Formula; Symmetry; Method; Lattice constant a [Å]; Lattice constant c [Å]; Density [g/cm³]; Mean distance to the nearest neighbour [Å]; Shortest distance between two atoms [Å]
Ba2SrZn; P4mm; r²SCAN; 4.103; 11.07; 3.810; 3.605; 3.394